crystal & symmetry & case & theory & remark & result \\
\hline
Ru2Y2O7 pyrochlore & - & ε_[001] = -1.5%, uniaxial & r2SCAN & - & total magnetic moment per atom 0.36 μB per atom \\
tetragonal AuHfSi2 & No. 129 & - & PBEsol & - & lowest zone-center optical phonon frequency (negative if imaginary) -44.37 cm-1 \\
tetragonal MnMoCaP2 & No. 119 & - & PET-OMat-S (machine-learned potential) & - & elastic stiffness coefficient c44 56.37 GPa; Voigt-Reuss-Hill Poisson ratio ν_VRH 0.211; isotropic aggregate VP 4.467 km s⁻¹; transverse acoustic velocity vT in polycrystalline form 2.703 km s⁻¹; Debye temperature from elastic constants 346.3 K \\
tetragonal Fe5W4Ge & No. 123 & - & r2SCAN & - & volume 13.4 Å3/atom \\
Sn5GeSi4 & Cm & - & PBEsol & - & ΔEf 0.12 eV atom⁻¹ \\
chalcopyrite CuAlSe2 & I-42d & - & MS-B86bl & - & electron effective mass m* 0.14 m_e \\
tetragonal InTa2 & No. 139 & - & PET-OMat-S (machine-learned potential) & - & volume 19.3 Å3/atom \\
Nb3Pb2 & P4/mbm & - & r2SCAN & - & density 10.99 g/cm³; mean nearest-neighbour (NN) spacing 2.837 Å; cell length a 7.523 Å; unit-cell parameter c 3.700 Å; average distance from the Pb site to its 9 nearest neighbors 2.912 Å \\
cubic Al3GaSb4 & No. 215 & - & GLLB-SC & - & electron effective mass m* 0.12 m_e \\
monoclinic Ni6PtPd3 & No. 6 & ordered, space group Pm, 18% unlike pairs & HISS & doubtful: it includes the strain energy of another functional's geometry & total energy minus that of the Pm configuration in which 54% of pairs are unlike -11.55 meV atom⁻¹ \\
cubic Xe & No. 225 & - & r²SCAN+rVV10 & - & volume 57.3 Å3/atom \\
tetragonal PbGe4SiN8 & No. 82 & - & HSE06 & - & calculated band gap Eg 2.52 eV \\
tetragonal Zn5IrZr & No. 123 & - & r2SCAN & doubtful & unit-cell parameter c 6.006 Å \\
trigonal HgCd5SSe5 & No. 156 & - & AM05 & - & electron effective mass m* 0.05 m_e \\
Sc8In2AlGa & Imm2 & - & r2SCAN & - & calculated band gap Eg 0.00 eV \\
Co3GaGe2 & P6/mmm & - & PBEsol & - & elastic stiffness coefficient c13 98.25 GPa; elastic stiffness coefficient c33 335.4 GPa; elastic stiffness coefficient c44 93.09 GPa; largest atomic spin magnetic moment 0.216 μ_B; Voigt-Reuss-Hill Poisson ratio ν_VRH 0.273; isotropic aggregate VP 6.078 km s⁻¹ \\
tetragonal AlAg5Mn & No. 123 & - & HSE12 & - & calculated band gap Eg 0.00 eV \\
tetragonal Pd4MgSr2Sb3 & No. 115 & - & LDA & - & calculated band gap Eg 0.00 eV \\
TiAuAl & P63/mmc & - & PBEsol & - & volume 15.9 Å3/atom \\
triclinic VMnLi4As3O12 & No. 1 & - & r2SCAN & - & density 3.588 g/cm³; cell length a 8.573 Å; cell length b 8.577 Å; unit-cell parameter c 9.367 Å \\
UCo4Al & F-43m & - & MACE-MPA-0 (machine-learned potential) & without LO-TO splitting & maximum zone-center phonon frequency (no LO-TO splitting) 317 cm-1 \\
Hf4AlCN4 & I4mm & on the lattice of Hf4CrCN4 & r2SCAN & - & mean nearest-neighbour (NN) spacing 2.150 Å; average distance from the Al site to its 6 nearest neighbors 2.173 Å \\
rhombohedral RhTlS2 & No. 160 & - & HSE06 & - & electron effective mass m* 0.40 m_e \\
Cd2SeTe & P4/nmm & -1.5% uniaxial strain along [100] & TM & - & mean density of states in a window of roughly ±0.2 eV centred on EF 0.237 states/eV per atom \\